Formula & Space group & System & Theory & Volume [Å³/atom] \\
\hline
MoS$_{4}$W & P$\bar{3}$m1 & biaxially strained by +0.5% in the (0001) plane & SevenNet-0+D3(BJ) (machine-learned potential) & 17.3 \\
Cd$_{2}$SeTe & P3m1 & biaxially strained by +2.25% in the (0001) plane & bond-order (force field) & 31.5 \\